Simulation summary

* ZrMo$_{3}$Fe$_{3}$Ge$_{6}$ (space group Cmm2): rSCAN (remark: not the ground state) net spin moment 0.61 Bohr magnetons per atom